Calculated properties

1. CaGe2 (P63mc), r2SCAN structure: HSE product of bulk resistivity and electron mean free path for current along a, with constant mean free path 108 ×10⁻¹⁶ Ω m², c-axis ρ₀λ figure of merit in the constant-mean-free-path approximation 132 ×10⁻¹⁶ Ω m², ratio λ/⟨σ⟩ of mean free path to direction-averaged conductivity (constant λ) 115 ×10⁻¹⁶ Ω m²
2. gas-phase dissociative electron attachment e⁻ + iPr-fmd → (CH3)2CHNCH + NiPr⁻, parent molecule: the neutral radical of the N,N'-diisopropylformamidinato ligand: r2SCAN-D4//ωB97X-D3(BJ) (remark: not checked against measurements) thermodynamic threshold energy at 0 K 3.24 eV
3. Sr-Mg compound SrMg (Pm-3m), r²SCAN geometry: PBEsol + Boltzmann transport with a constant mean free path (remark: the same calculation in r2SCAN missed its lab check) single-band carrier concentration at 295 K from the absolute value of the mean RH 4.91 ×10²² cm⁻³, μH/λ at 295 K (mean free path λ in nm) 0.809 cm2/V·s
4. CCHCHCHC* → CHCHCHC* + C* on Ru/Si-terminated RuSi(110) (CsCl structure): rev-vdW-DF2 length of the breaking C-C bond at the TS 2.41 Å, rigid-slab imaginary frequency at the first-order saddle point, given as a positive number 109 cm-1, Q_ads^TS (Bader, net) -2.26 e, ΔZPE‡ (forward) -0.05 eV
5. neutral Ca atom interacting with a neutral Cu atom in vacuum, lowest-lying state found, measured from the free-atom dissociation limit: scalar-relativistic CCSD(T) (remark: not checked against measurements) interaction energy at a separation of 1.2 Å 30.30 eV, interaction energy at a separation of 1.3 Å 19.50 eV, interaction energy at a separation of 1.4 Å 12.66 eV, interaction energy at a separation of 1.5 Å 8.252 eV, interaction energy at a separation of 1.6 Å 5.394 eV, interaction energy at a separation of 1.8 Å 2.128 eV
6. InGaZnO₄ in the amorphous phase, O atom (neighbours Ga at 1.82 Å (which has 4 O), Zn at 1.98 Å (4 O), In at 2.10 Å (5 O)), no defects, quench #6, broadening = 1 eV, energy calibrated to expt. ZnO peak: LAK with a full core hole on r2SCAN geometries (remark: such values missed their lab check; a learned potential made the glass) O K-edge absorption onset at a cross section of 0.25 Mb 532.02 eV, center of gravity of the O K-edge absorption from 528 to 548 eV 538.45 eV, X-ray absorption peak energy Ep (O K edge, 1st of 3 peaks) 535.0 eV, O K-edge NEXAFS peak energy (2nd peak out of 3) 537.2 eV, hν at O K-edge XAS peak 3 of 3 539.8 eV
7. wurtzite ZnO with Li on 16.7% of the cation sites and In on 16.7% of the cation sites, stress-free, one quasi-random Zn32Li8In8O48 cell: HSE (remark: not checked against measurements) stiffened longitudinal acoustic velocity along c 5.15 km/s
8. gaseous SiHMe(OEt)2⁺, doublet, cation of: diethoxy(methyl)silane (DEMS): ωB97X-D3(BJ) maximum C-Si-O angle 103 degrees, min ∠H-Si-O 114 degrees, maximum H-Si-O angle 119 degrees, bond angle ∠(O–Si–O) 118 degrees
9. reaction Rh(acac)(CO)2(g) + 5 O2(g) → Rh(s) + 7 CO2(g) + 7/2 H2(g), acac: acetylacetonate: ωB97M-V with measured sublimation enthalpies (remark: this method missed its lab check) reaction enthalpy at 298 K -21.59 eV
10. clean W(110), O atom (bonded to C, and to 2 W of the surface) of intact adsorbed HCOOH, coverage = 0.88/nm2: r2SCAN+rVV10 r(O-C) 1.44 Å, length of the shortest bond from oxygen to surface tungsten 2.11 Å, largest O(adsorbate)–W(surface) bond distance 2.17 Å, height above the topmost non-hydrogen atom of the adsorbate-free surface 1.6 Å
11. rock-salt MgO supercell with 1 of its 16 Mg atoms replaced by Be, monoclinic Cm structure, constrained to the NbN lattice in the (001) film plane: r2SCAN+rVV10 (remark: not checked against measurements) effective coordination number of Be 3, maximum atomic displacement of Be relative to its ideal position 0.76 Å, maximum atomic displacement of O relative to its ideal position 0.18 Å
12. high-Σ asymmetric grain boundary in fcc Cu (Σ75, 52.2°, planes (3 -4 0)/(2 -11 10)) with interstitial F, site at rank 21 of 62 in descending stability according to a machine-learned interatomic potential, solute atoms per area 1.04 nm⁻²: GGA-PBEsol (remark: not checked against measurements; the solute changed the boundary's structure; may depend on the cell's size) energy of segregation from the most favorable bulk Cu site (negative for exothermic segregation) -0.68 eV
13. amorphous indium gallium zinc oxide with an atomic ratio of In:Ga:Zn = 2:1:1, In atom (with a share of the trapped electrons; neighbours O at 2.14, 2.20, 2.26, 2.26 and 2.40 Å; nearest metal Zn at 2.85 Å; 2.25 Å from the defect) at an O vacancy (charge 0; the missing O was bonded to 2 In, 1 Ga and 1 Zn; nearest metals Zn at 1.4 Å, In at 2.3 Å, In at 2.4 Å, Ga at 2.4 Å and Zn at 3.5 Å): r²SCAN (remark: such values missed their lab check, which had only other elements; a learned potential made the glass; it may ionize in a larger cell) ¹¹⁵In quadrupole coupling C_Q (eQV_zz/h) -230 MHz, η (EFG) 0.63
14. β-silicon nitride (P6₃/m), Se_N defect, 3-fold Si-coordinated N site, mean distance 1.73 Å, total magnetic moment 1 μB for q = +2 and 0 μB for q = +1, metastable configuration for q = +1: DD-r2SCAN (+1/+2) charge transition level above the VBM 0.80 eV, (+1/+2) charge transition level below the CBM 6.15 eV
15. polar o-phase of ZrO₂ (Pca2_1) with Sn substituting 3.12% of the cations and 3.12% of the O sites left vacant without charge compensation, zero pressure, one Zr₃₁SnO₆₂ SQS: LDA (remark: not checked against measurements) isotropic aggregate bulk modulus, (KV + KR)/2 204 GPa, GH 101 GPa
16. third transition state for Si–N bond breaking in silicon nitride wet etching by aqueous H₃PO₄ (cluster model Si(NH₂)₃-NHSiH₃), 3 further explicit waters, etchant at 1 mol/L, associative path; at this point: 2 H transfers: B3LYP-D4/C-PCM silicon–nitrogen separation along the bond to the leaving group 1.818 Å, imag. freq. (abs. value) 1009 cm-1